Relaxed structures from a DFT study of WF6 adsorbed on 4H-SiC(000-1), with one H on each top C atom

They can include metastable forms and reference structures, such as a clean host or a free molecule. Learned potentials proposed many of the starting structures, and made any amorphous part.

A slab (C48F6H24Si48W), relaxed in r2SCAN+rVV10 with the first 36 atoms held:
127
Lattice="10.6518 0 0 -5.3259 9.2248 0 0 0 32" pbc="T T F"
H 0 0 5
H 5.326 0 5
H 2.663 1.537 5
H 7.989 1.537 5
H 0 3.075 5
H 5.326 3.075 5
H -2.663 4.612 5
H 2.663 4.612 5
H 0 6.15 5
H 5.326 6.15 5
H -2.663 7.687 5
H 2.663 7.687 5
Si 0 0 6.491
Si 5.326 0 6.491
Si 2.663 1.537 6.491
Si 7.989 1.537 6.491
Si 0 3.075 6.491
Si 5.326 3.075 6.491
Si -2.663 4.612 6.491
Si 2.663 4.612 6.491
Si 0 6.15 6.491
Si 5.326 6.15 6.491
Si -2.663 7.687 6.491
Si 2.663 7.687 6.491
C 3.551 0 7.114
C 8.877 0 7.114
C 0.888 1.537 7.114
C 6.213 1.537 7.114
C -1.775 3.075 7.114
C 3.551 3.075 7.114
C 0.888 4.612 7.114
C 6.213 4.612 7.114
C -1.775 6.15 7.114
C 3.551 6.15 7.114
C -4.438 7.687 7.114
C 0.888 7.687 7.114
Si 3.551 0 9.006
Si 8.877 0 9.006
Si 0.888 1.537 9.006
Si 6.214 1.537 9.006
Si -1.775 3.075 9.005
Si 3.551 3.075 9.006
Si 0.888 4.612 9.006
Si 6.213 4.612 9.005
Si 3.551 6.15 9.006
Si -1.775 6.15 9.005
Si -4.438 7.687 9.006
Si 0.888 7.687 9.006
C 0 0 9.64
C 5.326 0 9.64
C 2.663 1.537 9.64
C 7.989 1.537 9.639
C 0 3.075 9.639
C 5.326 3.075 9.64
C -2.663 4.612 9.639
C 2.663 4.612 9.64
C 5.326 6.15 9.64
C 0 6.15 9.639
C -2.663 7.688 9.639
C 2.663 7.687 9.64
Si 0 0 11.526
Si 5.326 0 11.526
Si 2.663 1.538 11.526
Si 7.989 1.537 11.524
Si 0 3.075 11.524
Si 5.326 3.075 11.525
Si -2.663 4.612 11.524
Si 2.663 4.612 11.526
Si 0 6.15 11.524
Si 5.326 6.15 11.525
Si -2.663 7.688 11.525
Si 2.663 7.687 11.526
C 1.775 0 12.155
C 7.101 0 12.155
C -0.888 1.538 12.154
C 4.438 1.537 12.155
C 1.775 3.075 12.155
C 7.101 3.074 12.151
C -0.887 4.612 12.151
C 4.438 4.612 12.154
C 1.775 6.15 12.155
C -3.551 6.151 12.151
C -0.888 7.687 12.154
C 4.438 7.687 12.155
Si 1.775 -0.001 14.049
Si 7.101 0.001 14.049
Si -0.889 1.539 14.049
Si 4.438 1.538 14.049
Si 1.774 3.075 14.05
Si 7.101 3.075 14.045
Si -0.888 4.612 14.044
Si 4.439 4.612 14.049
Si 1.774 6.15 14.049
Si -3.551 6.15 14.045
Si -0.889 7.686 14.049
Si 4.438 7.687 14.049
C -0.001 0.001 14.642
C 5.325 -0.001 14.642
C 2.663 1.538 14.643
C 7.988 1.538 14.642
C -0.001 3.076 14.642
C 5.327 3.075 14.642
C -2.663 4.612 14.628
C 2.663 4.612 14.643
C -0.001 6.149 14.642
C 5.326 6.15 14.642
C -2.664 7.687 14.642
C 2.663 7.687 14.643
H -0.001 0.002 15.743
H 2.662 1.538 15.744
H 7.991 1.547 15.742
H -0.01 3.078 15.742
H 5.332 3.081 15.742
H -2.663 4.612 15.724
H 2.664 4.612 15.744
H -0.01 6.147 15.742
H 5.332 6.144 15.742
H -2.662 7.678 15.742
H 2.662 7.687 15.744
H -0.001 9.223 15.743
F 8.692 3.303 17.8
F 6.44 4.638 17.795
F -1.931 5.922 17.796
W 7.949 4.622 18.873
F 7.174 3.317 19.919
F -1.185 4.607 19.92
F 7.203 5.947 19.916

A slab (C48F6H24Si48W, net moment 0.5 μB), relaxed in r2SCAN+rVV10 with the first 36 atoms held:
127
Lattice="10.6518 0 0 -5.3259 9.2248 0 0 0 32" pbc="T T F"
H 0 0 5
H 5.326 0 5
H 2.663 1.537 5
H 7.989 1.537 5
H 0 3.075 5
H 5.326 3.075 5
H -2.663 4.612 5
H 2.663 4.612 5
H 0 6.15 5
H 5.326 6.15 5
H -2.663 7.687 5
H 2.663 7.687 5
Si 0 0 6.491
Si 5.326 0 6.491
Si 2.663 1.537 6.491
Si 7.989 1.537 6.491
Si 0 3.075 6.491
Si 5.326 3.075 6.491
Si -2.663 4.612 6.491
Si 2.663 4.612 6.491
Si 0 6.15 6.491
Si 5.326 6.15 6.491
Si -2.663 7.687 6.491
Si 2.663 7.687 6.491
C 3.551 0 7.114
C 8.877 0 7.114
C 0.888 1.537 7.114
C 6.213 1.537 7.114
C -1.775 3.075 7.114
C 3.551 3.075 7.114
C 0.888 4.612 7.114
C 6.213 4.612 7.114
C -1.775 6.15 7.114
C 3.551 6.15 7.114
C -4.438 7.687 7.114
C 0.888 7.687 7.114
Si 3.552 0 9.006
Si 8.878 0 9.005
Si 0.889 1.537 9.006
Si 6.215 1.537 9.006
Si -1.774 3.075 9.006
Si 3.552 3.075 9.005
Si 0.889 4.612 9.006
Si 6.215 4.612 9.006
Si -1.774 6.15 9.006
Si 3.552 6.15 9.006
Si -4.437 7.687 9.006
Si 0.889 7.687 9.006
C 0 0 9.64
C 5.326 0 9.64
C 2.663 1.537 9.64
C 7.989 1.537 9.64
C 0 3.075 9.64
C 5.326 3.075 9.64
C -2.663 4.612 9.64
C 2.663 4.612 9.64
C 0 6.15 9.64
C 5.326 6.15 9.64
C -2.663 7.687 9.64
C 2.663 7.687 9.64
Si 0.002 0 11.525
Si 5.327 0 11.526
Si 2.665 1.538 11.525
Si 7.991 1.537 11.525
Si 0.002 3.075 11.526
Si 5.328 3.075 11.525
Si -2.661 4.613 11.525
Si 2.665 4.612 11.525
Si 0.002 6.15 11.525
Si 5.328 6.15 11.526
Si -2.661 7.687 11.525
Si 2.665 7.687 11.525
C 1.775 0 12.153
C 7.102 -0.001 12.155
C -0.887 1.537 12.155
C 4.438 1.537 12.155
C 1.776 3.075 12.155
C 7.101 3.074 12.153
C -0.887 4.612 12.154
C 4.439 4.612 12.155
C -3.55 6.149 12.154
C 1.776 6.149 12.153
C -0.887 7.687 12.154
C 4.439 7.687 12.155
Si 4.437 1.536 14.05
Si 9.763 1.538 14.05
Si 1.772 3.074 14.05
Si 7.1 3.075 14.047
Si -0.89 4.612 14.05
Si 4.437 4.612 14.05
Si 1.773 6.149 14.048
Si 7.1 6.149 14.05
Si -0.89 7.686 14.05
Si 4.437 7.686 14.05
Si -3.552 9.223 14.047
Si 1.772 9.224 14.05
C -0.001 -0.001 14.642
C 2.662 1.536 14.642
C 7.988 1.537 14.642
C -0.001 3.074 14.643
C 5.325 3.074 14.642
C 2.662 4.612 14.642
C 7.987 4.611 14.637
C 0 6.149 14.637
C 5.325 6.149 14.643
C -2.664 7.688 14.637
C 2.662 7.686 14.642
C -0.001 9.224 14.643
H 2.662 1.535 15.743
H 7.989 1.538 15.743
H -0.005 3.082 15.743
H 5.327 3.076 15.743
H 2.66 4.612 15.743
H 7.986 4.609 15.736
H 0.002 6.149 15.736
H 5.336 6.149 15.743
H -2.666 7.688 15.736
H 2.66 7.686 15.743
H -5.325 9.223 15.743
H -0.005 9.215 15.743
F -1.019 4.835 17.683
F -3.291 6.148 17.676
F -1.019 7.459 17.683
W -1.78 6.147 18.761
F -2.547 4.826 19.796
F -0.259 6.146 19.804
F -2.546 7.468 19.797

A slab (C48F6H24Si48W), relaxed in r2SCAN+rVV10 with the first 36 atoms held:
127
Lattice="10.6518 0 0 -5.3259 9.2248 0 0 0 32" pbc="T T F"
H 0 0 5
H 5.326 0 5
H 2.663 1.537 5
H 7.989 1.537 5
H 0 3.075 5
H 5.326 3.075 5
H -2.663 4.612 5
H 2.663 4.612 5
H 0 6.15 5
H 5.326 6.15 5
H -2.663 7.687 5
H 2.663 7.687 5
Si 0 0 6.491
Si 5.326 0 6.491
Si 2.663 1.537 6.491
Si 7.989 1.537 6.491
Si 0 3.075 6.491
Si 5.326 3.075 6.491
Si -2.663 4.612 6.491
Si 2.663 4.612 6.491
Si 0 6.15 6.491
Si 5.326 6.15 6.491
Si -2.663 7.687 6.491
Si 2.663 7.687 6.491
C 3.551 0 7.114
C 8.877 0 7.114
C 0.888 1.537 7.114
C 6.213 1.537 7.114
C -1.775 3.075 7.114
C 3.551 3.075 7.114
C 0.888 4.612 7.114
C 6.213 4.612 7.114
C -1.775 6.15 7.114
C 3.551 6.15 7.114
C -4.438 7.687 7.114
C 0.888 7.687 7.114
Si 3.552 0 9.006
Si 8.878 0 9.006
Si 0.889 1.538 9.006
Si 6.215 1.538 9.006
Si -1.774 3.075 9.006
Si 3.552 3.075 9.006
Si 0.889 4.612 9.006
Si 6.215 4.612 9.006
Si -1.774 6.15 9.006
Si 3.552 6.15 9.006
Si -4.437 7.687 9.006
Si 0.889 7.687 9.006
C 0.001 -0.001 9.64
C 5.327 0 9.64
C 2.664 1.537 9.64
C 7.989 1.537 9.64
C 0 3.075 9.64
C 5.326 3.075 9.64
C -2.663 4.612 9.64
C 2.664 4.612 9.64
C 0 6.149 9.64
C 5.326 6.15 9.64
C -2.663 7.687 9.64
C 2.663 7.687 9.64
Si 0.002 0.001 11.526
Si 5.328 0 11.526
Si 2.665 1.538 11.526
Si 7.991 1.538 11.525
Si 0.002 3.076 11.525
Si 5.328 3.075 11.526
Si -2.661 4.613 11.525
Si 2.665 4.613 11.525
Si 0.002 6.15 11.525
Si 5.328 6.15 11.526
Si -2.661 7.688 11.525
Si 2.665 7.688 11.526
C 1.776 0 12.155
C 7.102 0 12.155
C -0.887 1.537 12.153
C 4.439 1.538 12.155
C 1.777 3.075 12.153
C 7.102 3.075 12.153
C -0.887 4.612 12.154
C 4.439 4.612 12.155
C 1.777 6.15 12.153
C -3.55 6.15 12.153
C -0.887 7.688 12.153
C 4.439 7.687 12.155
Si -0.889 1.538 14.048
Si 4.438 1.537 14.05
Si 1.774 3.075 14.048
Si 7.102 3.074 14.048
Si -3.55 6.149 14.048
Si 1.774 6.148 14.048
Si -0.889 7.685 14.048
Si 4.438 7.687 14.05
Si 7.101 0 14.05
Si -0.888 4.612 14.05
Si 4.437 4.612 14.05
Si -3.551 9.224 14.05
C 0 0 14.642
C 5.326 -0.001 14.642
C 2.663 1.538 14.642
C 7.989 1.537 14.642
C 0.001 3.074 14.638
C 5.327 3.075 14.642
C 2.663 4.612 14.642
C 7.988 4.612 14.638
C 5.327 6.15 14.642
C 0.001 6.15 14.638
C -2.663 7.687 14.642
C 2.663 7.686 14.642
H -0.002 0.003 15.743
H 2.661 1.54 15.743
H 7.994 1.546 15.743
H 0.003 3.071 15.737
H 5.329 3.075 15.743
H 2.652 4.612 15.743
H 7.984 4.613 15.737
H 5.329 6.15 15.743
H 0.002 6.153 15.737
H -2.658 7.678 15.743
H 2.661 7.684 15.743
H -0.002 9.221 15.743
F -1.633 3.293 17.696
F 0.615 4.603 17.698
F -1.634 5.911 17.692
W -0.892 4.604 18.789
F -0.149 3.281 19.839
F -2.404 4.608 19.846
F -0.148 5.928 19.836
